First-principles data

At the HSE level, N on the O site near the interface of SiO2 on Si3N4 (1.4 Å into the amorphous SiO2 from interface 2, at a site bonded to 2 Si) (remark: one site in one model; shallow levels aren't counted) shows a q(EF = E_VBM), a-Si3N4 of 1 e and an equilibrium defect charge in the n-type limit, EF = EC of amorphous Si3N4 of -1 e.